O interstitial defect in amorphous InGaZnO₄ (site with a peroxide configuration at q = 0, O–Ga = 1.88 Å and O–Zn = 2.07 Å on one O, O–Zn = 2.00 and 2.22 Å on the other) was studied in HSE06 (remark: a learned potential made the glass; not checked against measurements, and a related check on crystals missed; the RPA puts such levels lower in energy; one site in one model; includes a lasting rearrangement of the glass), where its trap depth Ec − Et (0/2−) equals 1.06 eV.